DFT results

DFT-PBEsol predicts that YInCO [P63mc] has an electron effective mass of 0.27 electron masses.

PET-OMat-S (machine-learned potential) predicts that MgNiC2 [P4/nmm, #129] has an elastic constant C44 of 27.37 GPa, a Poisson's ratio (Hill average) of 0.321, a longitudinal speed of sound in a polycrystal of 7.005 km/s, a transverse speed of sound in a polycrystal of 3.595 km/s and an elastic Debye temperature of 548.2 K.

DFT-PBEsol gives Co7Al [Fm-3m] a lowest optical phonon at the zone centre (negative if imaginary) of 96.44 cm⁻¹.

DFT-PBEsol gives SrCu2GeS4 [P3221, #154] (+1.5% uniaxial strain along [11-20]) a calculated smallest direct gap of 1.085 eV.

r2SCANh+SOC gives hafnium(II) chloride (HfCl2) [Fmm2, #42] (on the lattice of TiCl2) a calculated band gap of 1.22 eV.

DFT-PBEsol gives gamma-TiCu (+0.75% shear strain between [001] and [100]) a density of states within about 0.2 eV of the Fermi level of 0.602 states/eV per atom, a mean Fermi velocity of 3.915 10⁵ m/s, an energy relative to the unstrained cell of 0.240 meV/atom and a shear stress of 0.726 GPa.

PBEsol+SOC gives HfCo2Ga [Fm-3m, #225] a density of states within about 0.4 eV of the Fermi level of 0.581 states/eV per atom, a largest spin moment on one atom of 0.528 μB and a largest orbital moment on one atom, in size of 0.015 μB.

MACE-MPA-0 (machine-learned potential) predicts that KLuO2 [P63/mmc, #194] has a shear modulus (Hill average) of 51.04 GPa, a Young's modulus (Hill average) of 127.9 GPa, an elastic constant C11 of 190.6 GPa, an elastic constant C12 of 54.57 GPa, an elastic constant C13 of 31.29 GPa and an elastic constant C33 of 167.2 GPa.